NaAgLiRhH6 [F-43m]
functional: r²SCAN
remark: doubtful: the cell and its end members may not have kept one structure
excess enthalpy over a mechanical mixture of Fm3̄m Na₂LiRhH₆ and Fm3̄m Ag₂LiRhH₆: -7.461 meV/atom